Computed values

Task: estimate the AM05 result for HfO4Si (Ima2, No. 46).
Answer: calculated smallest direct gap 4.996 eV

Q: What does PBE give for HfSnTi2O8 (P2)?
A: The mean electron effective mass is 3.86 m_e.

Task: estimate the PBE result for PtPdNi2Si4 (Pm) (-0.75% uniaxial strain along [010]).
Answer: longest distance from Pd to its first shell of neighbours 2.832 Å and mean transverse strain 0.295 %

Q: What does revPBE give for Re2SSe7W2 (P3m1, No. 156)?
A: The calculated band gap is 0.00 eV.

Task: estimate the PBE result for δ-MoN (P6_3mc, No. 186) (biaxial ε_∥ = -0.5%, (0001) plane).
Answer: density of states within about 0.4 eV of the Fermi level 0.410 states/eV per atom, energy relative to the unstrained cell 1.087 meV/atom and mean in-plane stress, positive in tension -3.052 GPa

Task: estimate the PBEsol result for TaNbC2 (tantalum niobium carbide) (P4/mmm, No. 123).
Answer: elastic Debye temperature 665.0 K

Q: What does rev-vdW-DF2 give for AlAs6B5 (Pm, No. 6) (remark: doubtful)?
A: The mean electron effective mass is 0.31 m_e.

Q: What does PBE give for Cr3Si-type Mo3Os (biaxial ε_∥ = +1.2%, (001) plane)?
A: The density of states within about 0.2 eV of the Fermi level is 1.035 states/eV per atom.